Calculated properties

Calculations on a V(Li)^0 center in LiSc2NbN4 in #42 (supercell of 32 atoms) with HISS (remark: doubtful) yield a calculated maximum bandgap in the neighbourhood of the Fermi energy of 0.809 eV and a net spin magnetisation per cell of 1 μB.
Calculations on the (11-20) surface of MgCd3S2Se2 in R3m (4.2 Å film) with HSE06 yield an EA of 3.4 eV.
Calculations on Au2Cu (001) in #139 (11.4 Å slab) with r2SCAN+rVV10 (remark: doubtful) yield a mean density of states in a window of roughly ±0.2 eV centred on E_F of 0.244 states/eV per atom.
With PBEsol+DMFT, we obtain for Ti3PdPt2In3 in #174 a calculated E_g of 0.0 eV.
Calculations on a Co(Mn) center in Rb3MnH5 in #140 (1 of 4 replaced) with r2SCAN+rVV10 (remark: not the ground state) yield a calculated maximum bandgap in the neighbourhood of the Fermi energy of 1.974 eV and a calculated gap between the highest occupied and lowest unoccupied levels of 1.974 eV.
Calculations on a neutral S vacancy in Al2SSe2 in I41md (30-atom cell, from the pure elements) with HSE06 (remark: doubtful: it includes the strain energy of another functional's geometry) yield a formation energy E_f of 3.5 eV.
With rev-vdW-DF2, we obtain for Nb2Ir2In (100) in #127 (11.5 Å slab) a work function φ of 4.5 eV.
Calculations on the (11-20) surface of MgScCu2Ga2 in P-3m1 (8.5 Å film) with r2SCAN+D3(BJ) yield a work function φ of 4.2 eV.